LDA gives a CuInP2S6-type monolayer of CuGaP2Se6 (in a form that is antipolar, with alternate rows of cells reversed, on the polar form's lattice) (remark: not checked against measurements) an energy relative to the polar form of -38.1 meV per 10-atom cell.

r2SCAN+rVV10 predicts that monolayer CuSbP₂S₆ with a CuInP₂S₆-type structure (second-lowest form kept from a search in a 2×1 cell, on the polar form's lattice, space group P21) (remark: not checked against measurements; only roughly relaxed, and may have returned to the polar or another known form) has an energy relative to the polar form of 32 meV per 10-atom cell, a magnitude of the electrostatic potential step across it of 0.00 V and a thickness between its outer atomic planes of 4.35 Å.